MnS2 (space group R-3m), +3.6% biaxial strain in the (0001) plane, other dimensions held by r2SCAN meta-GGA => magnetic moment 1.00 μB/atom
Cs4Au2BiSb (space group Amm2) by r2SCAN+rVV10+SOC (remark: doubtful) => electron effective mass 0.63 m_e
MgAgInGa (space group Cm) by DFT (PBEsol) (remark: without LO-TO splitting) => highest zone-center phonon 227 cm-1
WPtAu (space group P4/nmm) by DFT (PBEsol) => lowest optical phonon at the zone centre (negative if imaginary) 38.30 cm⁻¹
TiSiC2 (space group P-4m2), uniaxial [001] strain of +2% by DFT (PBEsol) => energy relative to the unstrained cell 3.080 meV/atom, uniaxial stress, positive in tension 4.463 GPa
Ca2Rh (space group I4/mcm) by r2SCAN meta-GGA => volume 25.7 Å³/atom
CuScSi2O6 (space group R32) by HSE06 hybrid DFT => lowest optical phonon at the zone centre (negative if imaginary) -151.1 cm⁻¹
TiTaW6 (space group Amm2) by DFT (PBEsol) => bulk modulus 280 GPa
ScZr2Zn6 (space group P6/mmm) by HSE06 hybrid DFT (remark: doubtful: it includes the strain energy of another functional's geometry) => formation energy -0.32 eV/atom
RbMgAsBr6 (space group P312) by DFT (PBEsol) => computed band gap 3.11 eV
TaWN2 (space group Cmc2_1) by DFT-LDA => density of states within about 0.2 eV of the Fermi level 0.398 states/eV per atom
CsLaS2 (space group P6_3/mmc) by HISS => volume 32.4 Å³/atom